DFT results

According to HSE, a Si dopant on an Al site (site 2 of 2) in ordered In0.6Al0.4Sb (R3m) (1 in 8) has a substitution energy of 1.75 eV.
At the MACE-MPA-0 (machine-learned potential) level, a Zr dopant on a Nb site (next to 12 Co and 4 Nb) in TiNb3Co8 (P3m1) (1 in 9) shows a substitution energy of -0.36 eV.
At the GGA-PBEsol level, Al substituting for Ni in NiSi2 (I4/mmm) (under -0.75% of biaxial strain in the (001) plane, 1 in 8) shows a substitution energy of 3.11 eV.
At the vdW-DF3-opt2 level, a Sb dopant on a Se site in Au3VSe4 (P-43m) (1 in 16) (remark: doubtful: it includes the strain energy of another functional's geometry) shows a substitution energy of 0.69 eV.